First-principles data

vanadium-doped 2H-WSe₂ (P63/mmc) at a doping concentration of 2.0×10²¹ cm⁻³ (12.5% of W sites), bulk layered host at its undoped r2SCAN+rVV10 lattice constants, regularly spaced neutral dopants, without spin-orbit effects | HSE06 on r2SCAN+rVV10 geometries (remark: not checked against measurements) | energy of the conduction-band valley on the K→H line at 0.25 of its length relative to the CB minimum, undoped host: 0.259 eV | energy separation of the K valence valley below the VBM in the pristine host: 0.192 eV
2H-MoSe2 (P63/mmc) with F on 2.08% of the Se sites (6.7×10²⁰ cm⁻³), bulk layered crystal, periodic array of neutral dopants, at the undoped r2SCAN+rVV10 lattice, site symmetry m, no spin-orbit coupling | LAK on r2SCAN+rVV10 geometries (remark: not checked against measurements; another form is close in energy, and other methods may prefer it) | energy of the conduction-band valley on the K→H line at 0.25 of its length relative to the CB minimum, undoped host: 0.172 eV | shift on doping of the conduction valley located 0.25 of the way from K to H relative to the conduction band minimum: -0.002 eV | energy separation of the K valence valley below the VBM in the pristine host: 0.313 eV | change on doping of the energy by which the K valence valley sits below EV: 0.005 eV
iodine-doped 2H-WS₂ (P63/mmc) at a doping concentration of 2.3×10²¹ cm⁻³ (6.25% of S sites), bulk layered host at its undoped r2SCAN+rVV10 lattice constants, regularly spaced neutral dopants, without spin-orbit effects | r2SCAN on r2SCAN+rVV10 geometries (remark: not checked against measurements) | energy of the conduction-band valley on the K→H line at 0.25 of its length relative to the CB minimum, undoped host: 0.168 eV | shift on doping of the conduction valley located 0.25 of the way from K to H relative to the conduction band minimum: 0.314 eV
2H-WSe2 (P63/mmc) with Br on 2.08% of the Se sites (6.7×10²⁰ cm⁻³), bulk layered crystal, periodic array of neutral dopants, at the undoped r2SCAN+rVV10 lattice, no spin-orbit coupling | r2SCAN on r2SCAN+rVV10 geometries (remark: not checked against measurements) | energy of the conduction-band valley on the K→H line at 0.25 of its length relative to the CB minimum, undoped host: 0.255 eV | shift on doping of the conduction valley located 0.25 of the way from K to H relative to the conduction band minimum: 0.072 eV | energy separation of the K valence valley below the VBM in the pristine host: 0.225 eV | change on doping of the energy by which the K valence valley sits below EV: -0.007 eV